## VSnAs2Cl2 (P2/m), at 0.5 GPa
rVV10 results
mean atomic volume: 22.6 A^3/atom

## Cr2Ni3Zn (P4/mmm)
MACE-MPA-0 (machine-learned potential) results
G_VRH: 88.38 GPa
Young's modulus E in the Hill approximation: 225.2 GPa
C11: 273.9 GPa
C12: 63.34 GPa
C13: 132.8 GPa
C33: 316.0 GPa

## TiCoAl4 (R-3m)
AM05 results
computed Eg: 0.00 eV

## 6H-SiC, started as P63mc
LDA results
polycrystalline shear wave velocity: 7.665 km/s
elastic-constant Debye temperature TD: 1158 K
expt.: Debye temperature = 1200 K (6H, 300 K); SiC (phase not stated): transverse speed of sound = 7220 m/s (ceramic, sintered, high density plate, ultrasound)